{"formula": "CsCeGaSe₄", "sg": "P2₁/m, no. 11", "xc": "r2SCAN+rVV10", "calculated bandgap [eV]": 0.29}
{"formula": "SrMn3Ge2", "sg": "P63/mmc", "xc": "r²SCAN", "ρλ figure of merit along the worst transport axis [×10⁻¹⁶ Ω m²]": 28.6, "spin polarization of the current [%]": 58}
{"formula": "K₂GaP₂", "sg": "P2₁/c, no. 14", "xc": "r2SCAN+rVV10", "E_f [eV/atom]": -0.59}
{"formula": "La₂CoGe", "sg": "P2₁/m, no. 11", "xc": "r²SCAN", "DOS(EF) [per eV per atom]": 0.72}
{"formula": "La₂Au₂Ge₃", "sg": "Cmcm, no. 63", "xc": "r²SCAN", "Drude plasma frequency [eV]": 2.67, "rms Fermi velocity ⟨v_F²⟩^(1/2) [×10⁵ m/s]": 4.97, "bulk resistivity × electron mean free path [×10⁻¹⁶ Ω m²]": 36.3, "lowest free-carrier plasma energy [eV]": 2.10, "maximum plasma frequency [eV]": 3.25, "ρ × λ (best axis) [×10⁻¹⁶ Ω m²]": 25.1}
{"formula": "Y₃Au₂In", "sg": "P4/mmm, no. 123", "xc": "r²SCAN", "imaginary part of the interband dielectric function at 0.5 eV": 66, "imaginary part of the interband dielectric function at 0.75 eV": 44, "imaginary part of the interband dielectric function at 1 eV": 19, "imaginary part of the interband dielectric function at 1.25 eV": 20, "imaginary part of the interband dielectric function at 1.5 eV": 17, "imaginary part of the interband dielectric function at 2 eV": 14}
{"formula": "C₂₀H₂₈MgNa₂O₂₆", "sg": "C2/m, no. 12", "xc": "r2SCAN+rVV10", "effective electron mass in the a direction [m_e]": 2.2, "electron effective mass along b [m_e]": 38}
{"formula": "Gd₂Au", "sg": "Pnma, no. 62", "xc": "r²SCAN", "n(Gd 5d) per atom summed over filled states": 2.2, "band center ε_5d − EF of occupied Gd states [eV]": -1.72, "n(Gd 4f) per atom summed over filled states": 7.0, "band center ε_4f − EF of occupied Gd states [eV]": -5.68, "n(Au 5d) per atom summed over filled states": 9.5, "band center ε_5d − EF of occupied Au states [eV]": -5.04}
{"formula": "AuRhTe₄", "sg": "P2/m, no. 10", "xc": "r2SCAN+rVV10", "remark": "metallic, and in good metals electrons carry most of the heat", "Pugh's ductility index (B/G)": 1.36, "longitudinal sound velocity [km/s]": 3.09, "sound velocity vT (shear mode) [km/s]": 1.89, "average speed of sound [km/s]": 2.08, "Debye temperature [K]": 208, "lower limit of lattice thermal conductivity [W m-1 K-1]": 0.43}
{"formula": "LiBe₂AsH₂", "sg": "P2₁/m, no. 11", "xc": "r²SCAN", "average net Bader charge per Li atom [e]": 0.89, "average net Bader charge per Be atom [e]": 1.62, "average net Bader charge per As atom [e]": -2.31, "average net Bader charge per H atom [e]": -0.91}
{"formula": "LiMn2O2(SO4)2", "sg": "P1", "xc": "HSE", "calculated direct band gap [eV]": 1.65}
{"formula": "Sc₃Pd₂Al₄", "sg": "C2/m, no. 12", "xc": "r²SCAN", "width of the hyperbolic region [eV]": 0.00, "average interband ε₂ between 800 and 2500 nm": 40}
{"formula": "ScHf₅", "sg": "P6̄2m, no. 189", "xc": "r²SCAN", "ρλ figure of merit along the worst transport axis [×10⁻¹⁶ Ω m²]": 19.5}
{"formula": "YSb₅O₁₂", "sg": "R3̄m, no. 166", "xc": "r²SCAN", "volume [Å3/atom]": 13.6}
{"formula": "Hf₇Co₂As₂", "sg": "Imm2, no. 44", "xc": "r²SCAN", "small-sphere absorption in water over the 400–700 nm range [μm²/μm³]": 13, "small-sphere absorption in water over the 700–1350 nm range [μm²/μm³]": 5.2}
{"formula": "Zr₃FeRu₂", "sg": "P4/mmm, no. 123", "xc": "r²SCAN", "Zr 4d partial density of states at the Fermi level per eV per Zr atom": 0.27, "Fe 3d partial density of states at the Fermi level per eV per Fe atom": 0.32, "Ru 4d partial density of states at the Fermi level per eV per Ru atom": 0.22}
{"formula": "Sc₆AuAl₃", "sg": "P2₁/m, no. 11", "xc": "r²SCAN", "average net Bader charge per Sc atom [e]": 1.29, "average net Bader charge per Au atom [e]": -2.58, "average net Bader charge per Al atom [e]": -1.72}
{"formula": "YCuAgSi₂", "sg": "I4̄m2, no. 119", "xc": "r²SCAN", "DOS(EF) [per eV per atom]": 0.19}
{"formula": "Na6SrI8", "sg": "Fm-3m", "xc": "r2SCAN+rVV10", "NN Na–I separation [angstrom]": 3.21, "NN Sr–I separation [angstrom]": 3.26}
{"formula": "RbPt₄O₈", "sg": "R3̄m, no. 166", "xc": "r²SCAN", "NN Pt–O separation [angstrom]": 2.03, "NN Rb–O separation [angstrom]": 2.98}
{"formula": "TlPbFeF₆", "sg": "P3, no. 143", "xc": "r2SCAN+U shifted to the HSE06 gap", "photon energy at which the direct absorption coefficient reaches 1 μm⁻¹ [eV]": 3.87, "calculated absorption onset relative to the band gap [eV]": 0.09, "photon energy at which the direct absorption coefficient reaches 10 μm⁻¹ [eV]": 4.86, "direct contribution to the absorption coefficient at 589 nm [per μm]": 0.00, "maximum theoretical PV efficiency for a 0.5-micrometer-thick absorber (direct absorption only) [%]": 0.1}
{"formula": "BaSrZn", "sg": "I4mm, no. 107", "xc": "r²SCAN", "imaginary part of the interband dielectric function at 0.5 eV": 40, "imaginary part of the interband dielectric function at 0.75 eV": 44, "imaginary part of the interband dielectric function at 1 eV": 27, "imaginary part of the interband dielectric function at 1.25 eV": 18, "imaginary part of the interband dielectric function at 1.5 eV": 14, "imaginary part of the interband dielectric function at 2 eV": 11}
{"formula": "LiAcPuO₆", "sg": "P312, no. 149", "xc": "r²SCAN", "n(Ac 6d) per atom summed over filled states": 0.9, "occupied Ac 6d band centre relative to the VBM [eV]": -2.71, "n(Ac 5f) per atom summed over filled states": 0.4, "occupied Ac 5f band centre relative to the VBM [eV]": -2.02, "n(Pu 6d) per atom summed over filled states": 1.7, "occupied Pu 6d band centre relative to the VBM [eV]": -3.60}
{"formula": "PrOs₄B₄", "sg": "P4₂/n, no. 86", "xc": "r²SCAN", "nearest-neighbour spacing d(B–B) [angstrom]": 1.78, "NN Os–B separation [angstrom]": 2.13, "NN Pr–B separation [angstrom]": 2.93}